{"compound": "cubic La2O3", "space_group": "Ia-3", "system": "interstitial N", "method": "DFT-HSE06", "nearest-neighbour N–O distance, charge state +3 [Å]": 1.26, "nearest-neighbour N–O distance, charge state +2 [Å]": 1.34, "nearest-neighbour N–O distance, charge state 0 [Å]": 1.35, "nearest-neighbour N–O distance, charge state -1 [Å]": 1.46, "nearest-neighbour N–La distance, charge state -3 [Å]": 2.31}